A sheet of C (R-3m) (2 layers) was studied in rVV10, where its mean nearest-neighbor separation equals 1.426 Å.
An isolated sheet of trigonal BiNbCl (P3m1, #156) (number of layers: 1) was studied in PBE+D3(BJ), where its mean nearest-neighbor separation equals 2.702 Å, its distance between the outermost atomic planes equals 4.118 Å and its a-axis lattice constant equals 3.240 Å.
Within PBEsol, the (11-20) rhombohedral HgCdSSe surface (R3m, #160) (6.4 Å thick film) is found to have a mean nearest-neighbor separation of 2.515 Å, a z_max − z_min of the slab's atomic positions of 4.661 Å and a separation of the closest pair of atoms of 2.467 Å.
the (110) rocksalt LuSe surface (9.8 Å thick film) was studied in PBEsol, where its mean nearest-neighbor separation equals 2.739 Å, its z_max − z_min of the slab's atomic positions equals 8.078 Å and its separation of the closest pair of atoms equals 2.682 Å.
An isolated sheet of rhombohedral BiSbSTe2 (R3m, #160) (2 monolayers) was studied in PBE+D3(BJ), where its mean nearest-neighbor separation equals 2.945 Å, its distance between the outermost atomic planes equals 16.75 Å and its mean interlayer d-spacing equals 9.508 Å.
A sheet of SnPt4Se10 (C2/m) (2 layers) was studied in PBE+D3(BJ), where its mean nearest-neighbor separation equals 2.531 Å, its distance between the outermost atomic planes equals 8.428 Å and its mean interlayer d-spacing equals 5.195 Å.
Within PBE, the (100) tetragonal Sr4As2O surface (I4/mmm, #139) (9.7 Å thick film) is found to have a mean nearest-neighbor separation of 2.747 Å, a z_max − z_min of the slab's atomic positions of 7.857 Å and a separation of the closest pair of atoms of 2.436 Å.
Within PBE, the (100) surface of CaNi2As2 (I4/mmm) (8.2 Å film) is found to have a mean nearest-neighbor separation of 2.447 Å, a z_max − z_min of the slab's atomic positions of 6.678 Å and a separation of the closest pair of atoms of 2.309 Å.